DFT results

BaCoSeSO8 (space group Cm, #8) | GGA-PBEsol | 589 nm reflectivity 11.50 % | n at 589 nm 2.025 | k (589 nm) 0.041 | n at 193 nm 1.903 | k (193 nm) 0.394